Nb2Au3 [I4/mmm], (110) surface, 4.1 Å film | r2SCAN | density of states within about 0.2 eV of the Fermi level 1.147 states/eV per atom
LaScTiIr2 [I-4m2], (100) surface, 4.3 Å film | r2SCAN+D3(BJ)-ATM | density of states within about 0.2 eV of the Fermi level 0.871 states/eV per atom
ErV2Ga4 [I4/mmm] | v2-sregTM | density of states within about 0.2 eV of the Fermi level 1.192 states/eV per atom | spin polarisation near the Fermi level -58.56 % | largest spin moment on one atom 2.858 μB
Ru3Ga2Al [Cmmm], (100) surface, 8.4 Å film | OFR2 | density of states within about 0.2 eV of the Fermi level 1.004 states/eV per atom
Mn4GaC2As [P-6m2], (11-20) surface, 4.4 Å film | r2SCAN | density of states within about 0.2 eV of the Fermi level 0.355 states/eV per atom | spin polarisation near the Fermi level 9.16 % | largest spin moment on one atom 3.017 μB
Mg5VRh6 [Cmmm], (010) surface, 12.9 Å film | N12 | density of states within about 0.2 eV of the Fermi level 0.466 states/eV per atom
TaWMo4 [Cmmm], (100) surface, 8.9 Å film | r2SCAN | density of states within about 0.2 eV of the Fermi level 0.700 states/eV per atom
Au2Sn3 [R-3c], (10-11) surface, 11.7 Å film | r2SCAN+SOC | density of states within about 0.2 eV of the Fermi level 0.447 states/eV per atom
Ta2MoN3 [P-6m2], (11-20) surface, 4.4 Å film | r2SCAN+rVV10 | density of states within about 0.2 eV of the Fermi level 0.742 states/eV per atom
WNi3 [P63/mmc], (0001) surface, 8.4 Å film | PBEsol | density of states within about 0.2 eV of the Fermi level 0.773 states/eV per atom
NbCrN [P4/nmm], (110) surface, 8.5 Å film | mBEEF | density of states within about 0.2 eV of the Fermi level 0.406 states/eV per atom
Ta4WC5 [C2/m], (100) surface, 4.5 Å film | PBEsol (remark: doubtful) | density of states within about 0.2 eV of the Fermi level 0.488 states/eV per atom
TiMoC, (11-20) film, about 8 Å thick, with Zr for the outermost Ti | r2SCAN | density of states within about 0.2 eV of the Fermi level 0.671 states/eV per atom
BaIrNiSi2 [I-4m2] | LDA | density of states within about 0.2 eV of the Fermi level 0.555 states/eV per atom
MgIr2O6 [P42/mnm], (001) surface, 13.9 Å film | HSE06 | density of states within about 0.2 eV of the Fermi level 0.410 states/eV per atom
Co2AgSn4 [R-3m], (10-11) surface, 10.7 Å film | r2SCAN+rVV10 | density of states within about 0.2 eV of the Fermi level 0.702 states/eV per atom
Zr3NbC2N2 [R-3m] | vdW-DF | density of states within about 0.2 eV of the Fermi level 0.323 states/eV per atom
PuBi [Fm-3m], (110) surface, 8.9 Å film | BEEF-vdW (remark: not the ground state) | density of states within about 0.2 eV of the Fermi level 4.675 states/eV per atom | spin polarisation near the Fermi level 90.08 % | largest spin moment on one atom 5.380 μB
TaCo3 [P63/mmc] | HSE06 | density of states within about 0.2 eV of the Fermi level 0.521 states/eV per atom
LaNiCuSi2 [P4/nmm], (100) surface, 6.1 Å film | LDA | density of states within about 0.2 eV of the Fermi level 0.687 states/eV per atom
ZrTi4 [I4/m], (100) surface, 13.1 Å film | r2SCAN | density of states within about 0.2 eV of the Fermi level 1.328 states/eV per atom
Cs2CrF6, (110) film, about 13 Å thick, with Br for the outermost F | r2SCAN | density of states within about 0.2 eV of the Fermi level 0.369 states/eV per atom | spin polarisation near the Fermi level 83.12 % | largest spin moment on one atom 2.218 μB
CrAl3 [P63/mmc], (0001) surface, 9.1 Å film | PBEsol+SOC | density of states within about 0.2 eV of the Fermi level 0.541 states/eV per atom | largest spin moment on one atom 2.161 μB | largest orbital moment on one atom, in size 0.007 μB
WSeTe [C2/m], sheet, 4 layers | r2SCAN+D3(BJ) | density of states within about 0.2 eV of the Fermi level 0.231 states/eV per atom
Pd4CuAl3 [P4/mmm] | r2SCAN (remark: doubtful) | density of states within about 0.2 eV of the Fermi level 0.292 states/eV per atom
Cr2SbTe6 [P-31m] | HSE06 (remark: not the ground state) | density of states within about 0.2 eV of the Fermi level 0.377 states/eV per atom | spin polarisation near the Fermi level -12.78 % | largest spin moment on one atom 3.184 μB
Ti2RuCoSi2 [Pmn21], (100) surface, 3.8 Å film | r2SCAN | density of states within about 0.2 eV of the Fermi level 0.748 states/eV per atom
ZrFeSb [P63mc] | GAM | density of states within about 0.2 eV of the Fermi level 0.739 states/eV per atom | spin polarisation near the Fermi level -42.16 % | largest spin moment on one atom 2.032 μB
Pd5Se [C2/m], (100) surface, 15.4 Å film | optB86b-vdW | density of states within about 0.2 eV of the Fermi level 0.973 states/eV per atom
Ti4Nb2Mo [P-1], (001) surface, 12.1 Å film | r2SCAN | density of states within about 0.2 eV of the Fermi level 1.345 states/eV per atom
BaPdSbO6 [P312] | OFR2 | density of states within about 0.2 eV of the Fermi level 0.836 states/eV per atom
BaMn2Bi2 [I4/mmm], (100) surface, 9.1 Å film | r2SCAN (remark: not the ground state) | density of states within about 0.2 eV of the Fermi level 0.660 states/eV per atom | spin polarisation near the Fermi level -52.46 % | largest spin moment on one atom 4.053 μB